DFT results

strontium bismuth iodide (Sr₂BiI) [R3̄m], P2/m-type order, 50% pairs of dissimilar atoms | SevenNet-0 (machine-learned potential) | relative energy E_rel (reference: R3̄m ordering) 0.000 meV/atom
La₂AsSb [Fd3̄m] | PBEsol | relative energy E_rel (reference: R3̄m ordering) 0.373 meV/atom